Formula  Theory  Remark  Harmonic-oscillator adsorption free energy at 10 Pa, 200 °C [eV]  Harmonic-oscillator adsorption free energy at 10 Pa, 300 °C [eV]  Harmonic-oscillator adsorption free energy at 10 Pa, 400 °C [eV]
MoO2 adsorbate on the Si termination of hexagonal MoSi2(10-11)  r²SCAN+rVV10//rev-vdW-DF2  the same calculation in rev-vdW-DF2 missed its lab check on binding energies  -4.72  -4.42  -4.13
C6H6_ads on molybdenum (321)  r²SCAN+rVV10//rev-vdW-DF2  the same calculation in rev-vdW-DF2 missed its lab check on binding energies  -1.64  -1.38  -1.12
SiI3OCH(CH3)2 adsorbed on Si/Ti-terminated C54-TiSi2(131) (axes a < b < c)  rev-vdW-DF2  this method missed its lab check on binding energies; an adsorbate has partly split; some starts fell apart, so it may be short-lived  -1.49  -1.19  -0.91
CH2CHCCH_ads on ruthenium (10-11)  RPBE//rev-vdW-DF2  the same calculation in rev-vdW-DF2 missed its lab check on binding energies  -1.39  -1.09  -0.79
CH3F_ads on rhodium (111)  r²SCAN+rVV10//rev-vdW-DF2  the same calculation in rev-vdW-DF2 missed its lab check on binding energies; the slab's lower magnetic state isn't used  0.63  0.83  1.02